First-principles data

Crystal  System  Method  Remark  Result
β-Si3N4(0001) with 6.0 NH2 and 6.0 NH per nm²  reaction N-H* + TiBr4 → N-TiBr3* + HBr (first ligand exchange), 1.50 nm² cell  r2SCAN+rVV10  -  calculated thin-slab band gap including surface states before the reaction 3.70 eV; calculated band gap of the thin slab after the reaction step (surface states included, any gas-phase product removed) 1.42 eV
amorphous SiO2 with 4.1 OH per nm²  reaction O-H* + O-B(NMe2)2* → (O)2B(NMe2)* + HNMe2 (later ligand exchange; following O-H* + B(NMe2)3 → O-B(NMe2)2* + HNMe2; the grafted B is bonded to one O of the surface), 1.45 nm² cell  HSE06-D3(BJ)//r2SCAN+rVV10  one patch of a glass that a learned potential made  calculated thin-slab band gap including surface states before the reaction 4.48 eV; top of the slab's occupied states referenced to vacuum before the step -5.91 eV; E_LUMO of the slab vs. vacuum (before the step) -1.44 eV; calculated thin-slab E_g at the TS including surface states 5.14 eV; calculated band gap of the thin slab after the reaction step (surface states included, any gas-phase product removed) 5.02 eV; highest occupied orbital energy E_HOMO of the reacted slab (vacuum level at zero, any gaseous product desorbed) -6.68 eV